HSE06 + spin-orbit coupling gives CB electrons in Cu2MgIn2S5 (Cm) a highest power factor normalised by the relaxation time at 300 K of 1.7 ×10¹⁰ W/(m K² s), a highest power factor normalised by the relaxation time at 600 K of 4.6 ×10¹⁰ W/(m K² s) and a highest power factor normalised by the relaxation time at 900 K of 8.2 ×10¹⁰ W/(m K² s).
HSE06 + spin-orbit coupling gives holes in the valence band of GST124 (R3m) a highest power factor normalised by the relaxation time at 300 K of 5.2 ×10¹⁰ W/(m K² s), a highest power factor normalised by the relaxation time at 600 K of 13 ×10¹⁰ W/(m K² s) and a highest power factor normalised by the relaxation time at 900 K of 23 ×10¹⁰ W/(m K² s).
r²SCAN + spin-orbit coupling predicts that holes in the valence band of As2SO6 (P21212) has a highest power factor normalised by the relaxation time at 300 K of 5.8 ×10¹⁰ W/(m K² s), a highest power factor normalised by the relaxation time at 600 K of 16 ×10¹⁰ W/(m K² s) and a highest power factor normalised by the relaxation time at 900 K of 23 ×10¹⁰ W/(m K² s).
HSE06 + spin-orbit coupling gives CB electrons in Ca4Al6O12S (I-43m) a highest power factor normalised by the relaxation time at 300 K of 2.8 ×10¹⁰ W/(m K² s), a highest power factor normalised by the relaxation time at 600 K of 7.7 ×10¹⁰ W/(m K² s) and a highest power factor normalised by the relaxation time at 900 K of 14 ×10¹⁰ W/(m K² s).
r²SCAN + spin-orbit coupling predicts that CB electrons in lead zirconate (Pba2) has a highest power factor normalised by the relaxation time at 300 K of 8.0 ×10¹⁰ W/(m K² s), a highest power factor normalised by the relaxation time at 600 K of 21 ×10¹⁰ W/(m K² s) and a highest power factor normalised by the relaxation time at 900 K of 34 ×10¹⁰ W/(m K² s).
r²SCAN + spin-orbit coupling gives holes in the valence band of Sr8Sb4OF2 (I4/mmm) a highest power factor normalised by the relaxation time at 300 K of 3.5 ×10¹⁰ W/(m K² s), a highest power factor normalised by the relaxation time at 600 K of 11 ×10¹⁰ W/(m K² s) and a highest power factor normalised by the relaxation time at 900 K of 20 ×10¹⁰ W/(m K² s).
r²SCAN + spin-orbit coupling predicts that CB electrons in dibarium trisilicate (P21/c) has a highest power factor normalised by the relaxation time at 300 K of 2.9 ×10¹⁰ W/(m K² s), a highest power factor normalised by the relaxation time at 600 K of 7.9 ×10¹⁰ W/(m K² s) and a highest power factor normalised by the relaxation time at 900 K of 12 ×10¹⁰ W/(m K² s).
HSE06 + spin-orbit coupling gives CB electrons in alpha-zinc chloride a highest power factor normalised by the relaxation time at 300 K of 2.7 ×10¹⁰ W/(m K² s), a highest power factor normalised by the relaxation time at 600 K of 7.3 ×10¹⁰ W/(m K² s) and a highest power factor normalised by the relaxation time at 900 K of 13 ×10¹⁰ W/(m K² s).
r²SCAN + spin-orbit coupling predicts that CB electrons in rock-salt cesium hydride (Fm-3m) has a highest power factor normalised by the relaxation time at 300 K of 11 ×10¹⁰ W/(m K² s), a highest power factor normalised by the relaxation time at 600 K of 31 ×10¹⁰ W/(m K² s) and a highest power factor normalised by the relaxation time at 900 K of 56 ×10¹⁰ W/(m K² s).
r²SCAN + spin-orbit coupling gives holes in the valence band of ZnInAlF6 (Imma) (remark: The holes are so heavy that they may hop rather than move in bands, which the calculation assumes) a highest power factor normalised by the relaxation time at 300 K of 9.7 ×10¹⁰ W/(m K² s), a highest power factor normalised by the relaxation time at 600 K of 11 ×10¹⁰ W/(m K² s) and a highest power factor normalised by the relaxation time at 900 K of 12 ×10¹⁰ W/(m K² s).
r²SCAN + spin-orbit coupling predicts that holes in the valence band of Sr4V2O9 (P-3c1) (remark: The holes are so heavy that they may hop rather than move in bands, which the calculation assumes) has a highest power factor normalised by the relaxation time at 300 K of 5.1 ×10¹⁰ W/(m K² s), a highest power factor normalised by the relaxation time at 600 K of 4.3 ×10¹⁰ W/(m K² s) and a highest power factor normalised by the relaxation time at 900 K of 4.3 ×10¹⁰ W/(m K² s).
HSE06 + spin-orbit coupling gives holes in BaV2O6 (C2/m) (remark: The holes are so heavy that they may hop rather than move in bands, which the calculation assumes) a highest power factor normalised by the relaxation time at 300 K of 13 ×10¹⁰ W/(m K² s), a highest power factor normalised by the relaxation time at 600 K of 16 ×10¹⁰ W/(m K² s) and a highest power factor normalised by the relaxation time at 900 K of 17 ×10¹⁰ W/(m K² s).
HSE06 + spin-orbit coupling gives CB electrons in AgHgVO4 (C2) a highest power factor normalised by the relaxation time at 300 K of 4.9 ×10¹⁰ W/(m K² s), a highest power factor normalised by the relaxation time at 600 K of 13 ×10¹⁰ W/(m K² s) and a highest power factor normalised by the relaxation time at 900 K of 18 ×10¹⁰ W/(m K² s).
r²SCAN + spin-orbit coupling gives CB electrons in CuAu-ordered GaAlN2 a peak thermoelectric power factor per relaxation time at 300 K for a thermopower magnitude of 100 μV/K or more of 2.1 ×10¹⁰ W/(m K² s), a peak thermoelectric power factor per relaxation time at 600 K for a thermopower magnitude of 100 μV/K or more of 5.9 ×10¹⁰ W/(m K² s) and a peak thermoelectric power factor per relaxation time at 900 K for a thermopower magnitude of 100 μV/K or more of 15 ×10¹⁰ W/(m K² s).
HSE06 + spin-orbit coupling gives CB electrons in Sr2TaN3 (C2/c) a highest power factor normalised by the relaxation time at 300 K of 14 ×10¹⁰ W/(m K² s), a highest power factor normalised by the relaxation time at 600 K of 24 ×10¹⁰ W/(m K² s) and a highest power factor normalised by the relaxation time at 900 K of 32 ×10¹⁰ W/(m K² s).
HSE06 + spin-orbit coupling predicts that CB electrons in hexagonal calcium hydride has a highest power factor normalised by the relaxation time at 300 K of 12 ×10¹⁰ W/(m K² s), a highest power factor normalised by the relaxation time at 600 K of 32 ×10¹⁰ W/(m K² s) and a highest power factor normalised by the relaxation time at 900 K of 58 ×10¹⁰ W/(m K² s).